First-principles data

We ran DFT-PBEsol on the band of the Hf-O stretch of OH bonded to Hf (mixed with the Hf-O stretch of O bonded to Hf and Ti; Hf-O stretch of OH bonded to Hf and Ti; one mode per cell) at the reacting site after the step Hf-O-H* + TiCl4 → Hf-O-TiCl3* + HCl (earlier: HfCl4 binds at O-H and loses Cl as HCl, then H2O replaces the grafted group's Cl with OH, releasing HCl (three times)) on α-cristobalite SiO2(101) with 4.9 single silanols per nm² (1.6 nm² cell) (remark: the product may have lower forms) and found that its mean bond distance of the stretching bonds is 1.959 angstrom.